Calculated properties

## gaseous Al(OiPr)3, name: triisopropoxoaluminium
G0W0@ωB97X-D3(BJ)//ωB97X-D3(BJ) results
remark: not checked against measurements
binding energy of occupied level 8, counted from the highest, with levels of like energy grouped: 14.2 eV
binding energy of occupied level 9, counted from the highest, with levels of like energy grouped: 14.8 eV
binding energy of occupied level 10, counted from the highest, with levels of like energy grouped: 15.5 eV
binding energy of occupied level 11, counted from the highest, with levels of like energy grouped: 15.8 eV
binding energy of occupied level 12, counted from the highest, with levels of like energy grouped: 16.0 eV
binding energy of occupied level 13, counted from the highest, with levels of like energy grouped: 16.3 eV

## rutile titanium(IV) oxide [P42/mnm], point defect Pd_Ti, charge +1, spin 1/2, about C1 symmetry, nucleus: Ti with 6 O at 1.80 to 2.16 Å, 2.16 Å from the atom with the most spin
r²SCAN on HSE06 geometries results
remark: not checked against measurements; a lower, rearranged state exists; the sign means little, as η is near 1
e²qQ/h of ⁴⁷Ti: -23.0 MHz